Computed values

1. Ba2NiAu (Amm2): DFT-r2SCAN minimum nickel–gold bond distance d_min 2.64 Å, minimum barium–nickel bond distance d_min 3.19 Å, minimum barium–gold bond distance d_min 3.31 Å
2. LaNi10Si2 (P4/nmm): DFT-r2SCAN minimum nickel–silicon bond distance d_min 2.31 Å, dNN(Ni–Ni) 2.37 Å, minimum lanthanum–nickel bond distance d_min 2.93 Å
3. RbZn2MnCl8 (P-1): r²SCAN+U+rVV10 minimum zinc–chlorine bond distance d_min 2.19 Å, minimum manganese–chlorine bond distance d_min 2.34 Å, minimum rubidium–chlorine bond distance d_min 3.48 Å
4. Y5Ir2Bi (I4/mcm): DFT-r2SCAN minimum yttrium–iridium bond distance d_min 2.87 Å, minimum yttrium–bismuth bond distance d_min 3.36 Å
5. Tl2Hg2PdBr8 (C2/m): r²SCAN+rVV10 minimum palladium–bromine bond distance d_min 2.45 Å, minimum mercury–bromine bond distance d_min 2.47 Å, minimum thallium–bromine bond distance d_min 3.34 Å
6. SrCa2Zn2 (Cmmm): DFT-r2SCAN dNN(Zn–Zn) 2.60 Å, minimum calcium–zinc bond distance d_min 3.14 Å, minimum strontium–zinc bond distance d_min 3.44 Å
7. Cu6AlSi (Pmm2): DFT-r2SCAN dNN(Cu–Cu) 2.51 Å, minimum copper–silicon bond distance d_min 2.51 Å, minimum copper–aluminum bond distance d_min 2.54 Å
8. VAsP (C2/m): DFT-r2SCAN dNN(P–P) 2.28 Å, minimum vanadium–phosphorus bond distance d_min 2.43 Å, minimum vanadium–arsenic bond distance d_min 2.55 Å
9. BiNb3Te3 (P63/m): r²SCAN+rVV10 minimum niobium–tellurium bond distance d_min 2.79 Å, minimum bismuth–niobium bond distance d_min 2.91 Å
10. Pb3Y2Sn3S12 (Pmc21): DFT-r2SCAN minimum tin–sulfur bond distance d_min 2.44 Å, minimum yttrium–sulfur bond distance d_min 2.78 Å, minimum lead–sulfur bond distance d_min 2.89 Å
11. Na3PbCl6 (R-3): r²SCAN+rVV10 minimum lead–chlorine bond distance d_min 2.55 Å, minimum sodium–chlorine bond distance d_min 2.67 Å
12. Y6FeSn2 (P-62m): DFT-r2SCAN minimum yttrium–iron bond distance d_min 2.93 Å, minimum yttrium–tin bond distance d_min 3.18 Å
13. calcium metatantalate (CaTa2O6) (P-31m): DFT-r2SCAN minimum tantalum–oxygen bond distance d_min 1.99 Å, minimum calcium–oxygen bond distance d_min 2.40 Å
14. Hf2Ir3Al (P63/mmc): DFT-r2SCAN minimum iridium–aluminum bond distance d_min 2.51 Å, minimum hafnium–iridium bond distance d_min 2.84 Å
15. TiV2Cr2 (Cmcm): DFT-r2SCAN minimum vanadium–chromium bond distance d_min 2.51 Å, minimum titanium–chromium bond distance d_min 2.63 Å
16. Hg3Sb2Br2 (P-1): r²SCAN+rVV10 minimum mercury–bromine bond distance d_min 2.56 Å, minimum mercury–antimony bond distance d_min 2.67 Å
17. ScRuIrGa (F-43m): DFT-r2SCAN minimum ruthenium–gallium bond distance d_min 2.69 Å, minimum scandium–iridium bond distance d_min 2.69 Å, minimum scandium–ruthenium bond distance d_min 2.69 Å
18. Cs2Si(OH)6 (R-3): DFT-r2SCAN minimum hydrogen–oxygen bond distance d_min 0.96 Å, minimum silicon–oxygen bond distance d_min 1.81 Å, minimum cesium–oxygen bond distance d_min 3.03 Å
19. In2F3 (P-1): DFT-r2SCAN minimum indium–fluorine bond distance d_min 2.08 Å
20. PaP2S6 (P42/m): r²SCAN+rVV10 minimum phosphorus–sulfur bond distance d_min 2.01 Å, minimum protactinium–sulfur bond distance d_min 2.78 Å
21. Sc3In3HfSe8 (R-3m): r²SCAN+rVV10 minimum hafnium–selenium bond distance d_min 2.69 Å, minimum scandium–selenium bond distance d_min 2.70 Å, minimum indium–selenium bond distance d_min 3.17 Å
22. Hf3In5 (Cmmm): DFT-r2SCAN minimum hafnium–indium bond distance d_min 3.02 Å, dNN(In–In) 3.07 Å
23. Cs2KPu3O12 (R-3m): DFT-r2SCAN minimum plutonium–oxygen bond distance d_min 1.80 Å, minimum potassium–oxygen bond distance d_min 2.89 Å, minimum cesium–oxygen bond distance d_min 3.08 Å
24. Zr6C5 (P3112): DFT-r2SCAN minimum zirconium–carbon bond distance d_min 2.25 Å